DFT results

Calculations on Ho3Au2 (space group P4/mbm, No. 127) with r2SCAN yield an enthalpy of formation of -0.79 eV atom⁻¹.